Computed values

[r2SCAN-D4//ωB97X-D3(BJ)] H atom elimination from SiH(NH2) upon gas-phase electron capture to leave the Si(NH2)⁻ anion (remark: not checked against measurements; a ground state's spin is unsure): reaction threshold energy from thermochemistry at 0 K = 2.89 eV
[PBE0-D3(BJ)//ωB97X-D3(BJ)] gas-phase dissociative electron attachment e⁻ + GeH2MeCl → GeHMeCl⁻ + H (remark: not checked against measurements): reaction threshold energy from thermochemistry at 0 K = 1.35 eV
[r2SCAN-D4//ωB97X-D3(BJ)] gas-phase dissociative ionization e⁻ + c-C4H2F6 → C4H2F5⁺ (SMILES F[C]1CC(F)(F)C1(F)F) + F + 2 e⁻, parent molecule: 1,1,2,2,3,3-hexafluorocyclobutane: reaction threshold energy from thermochemistry at 0 K = 13.83 eV
[ωB97M-V//ωB97X-D3(BJ)] gas-phase dissociative electron attachment e⁻ + W(CO)4(CNMe) → W(CO)4 + CNMe⁻ (as loosely held pieces), CNMe: methyl isocyanide (remark: not checked against measurements): reaction threshold energy from thermochemistry at 0 K = 2.29 eV